Task: estimate the RPBE//rev-vdW-DF2 result for an adlayer of nitrogen atoms on the Ni/Si-terminated NiSi(010) slab (bulk lattice parameters b < a < c) (1.16 nm² of surface per periodic cell) (remark: not checked against measurements; the surface itself rearranges; the program warned about an electronic state).
Answer: average formation energy per adsorbate with respect to N₂ gas, 15.6 adsorbates/nm² 0.19 eV